[HSE06 hybrid DFT] Ta3VGa4 in Cm: theoretical band-gap energy = 0.00 eV
[optB88-vdW] tetragonal CdCN2 in I-42d, #122: me* = 0.83 m_e
[GGA-PBEsol] rhombohedral SrMg2TeO6 in R-3, #148, at p = 2.5 GPa (remark: without LO-TO splitting): highest-frequency Γ mode without LO–TO splitting = 737 cm^-1
[r²SCAN+SOC] La2PdSi3 in Pmm2, +2% biaxial strain in the (001) plane: density of electronic states g(E) within roughly 0.2 eV on either side of the Fermi level = 0.395 states/eV per atom
[r2SCAN meta-GGA] Cu2CdSnSeTe3 in Cm: length of lattice vector a = 8.697 Å, b-axis length = 8.711 Å, cell parameter along the c axis = 7.444 Å, ρ_calc = 5.920 g/cm3, mean nearest-neighbour distance = 2.545 Å, cell angle beta (conventional cell) = 125.3 °
[r2SCAN meta-GGA] trigonal Nb2W2VC5 in P3m1, #156: E_f = -0.21 eV/atom
[GFN1-xTB (tight binding)] rhombohedral Bi4SeTe5 in R-3m, #166, [1-100] axis strained by +1.6%, remaining dimensions unchanged (remark: without LO-TO splitting): highest-frequency Γ mode without LO–TO splitting = 210 cm^-1
[GGA-PBEsol] monoclinic Sc2InGa2N5 in C2/m, #12: isotropic shear modulus μ (Hill approximation) = 114.6 GPa, polycrystalline Young's modulus (Hill) = 288.8 GPa, max. Γ phonon freq. (computed cell) = 644.6 cm^-1, Hill-averaged Poisson ratio = 0.260, longitudinal wave velocity of the polycrystalline aggregate = 7.444 km/s, polycrystalline shear wave velocity = 4.239 km/s
[r2SCAN meta-GGA] trigonal Hg3S2Te in P3m1, #156, constrained to the Cd3S2Te lattice: theoretical band-gap energy = 0.00 eV
[PET-OMat-S (machine-learned potential)] rhombohedral In2Ga2AlAs5 in R3m, #160: C44 = 27.62 GPa, Hill-averaged Poisson ratio = 0.263, estimated Vickers hardness (empirical correlation) = 4.648 GPa, longitudinal wave velocity of the polycrystalline aggregate = 4.418 km/s, polycrystalline shear wave velocity = 2.504 km/s, elastic Debye temperature θD = 279.6 K
[TM] cubic LaCu4Pd in F-43m, #216, constrained to the LaPt4Pd lattice: density of electronic states g(E) within roughly 0.2 eV on either side of the Fermi level = 0.719 states/eV per atom
[r2SCAN meta-GGA] monoclinic Pb4SSe2Te in P2/m, #10, (001) in-plane biaxial strain of -1.6%: average volume per atom = 29.7 A^3/atom
[HSE06 hybrid DFT] orthorhombic Mg2ZnO3 in Immm, #71: average volume per atom = 9.5 A^3/atom
[PET-OMAD-S (machine-learned potential)] orthorhombic VSi in Pnma, #62: average volume per atom = 12.8 A^3/atom
[GGA-PBEsol] cubic MnRhPtGa in F-43m, #216, constrained to the MnRhPtAl lattice: density of electronic states g(E) within roughly 0.2 eV on either side of the Fermi level = 0.545 states/eV per atom, average vF = 4.235 10⁵ m/s, spin polarisation in the vicinity of the Fermi level = -17.32 %, largest on-site spin moment = 3.707 Bohr magnetons
[revPBE0] InAl2GaBAs5 in Cm, +2% biaxial strain in the (001) plane: theoretical band-gap energy = 2.07 eV
[PET-OMat-S (machine-learned potential)] hexagonal LaIr3Rh2 in P6/mmm, #191: E_f = -0.34 eV/atom
[PET-OMAD-S (machine-learned potential)] orthorhombic Al3P2As in C222, #21: average volume per atom = 21.2 A^3/atom
[GGA-PBEsol] tetragonal BaCaAg2Te2F2 in P4mm, #99, at p = 3 GPa: static dielectric constant κ = 14.7
[TM] orthorhombic Sc4NS3 in Cmmm, #65, constrained to the Sc4BS3 lattice: density of electronic states g(E) within roughly 0.2 eV on either side of the Fermi level = 0.399 states/eV per atom
[r²SCAN+SOC] trigonal Si7Ge9 in P3m1, #156, [0001] axis strained uniaxially by +1.6%: theoretical Eg (direct) = 0.593 eV
[GGA-PBEsol] rhombohedral LaPd2Cd in R-3m, #166: average volume per atom = 21.3 A^3/atom
[HSE06 hybrid DFT] BaTl2Te4 in Cccm: theoretical Eg (direct) = 0.967 eV
[DFT-LDA] triclinic Ga4AlAs4N in P1, #1: hole effective mass (harmonic mean over directions) = 0.125 m_e, mixing energy relative to Ga4AlN5 and Ga4AlAs5 in the I-4 structure = 81.74 meV per atom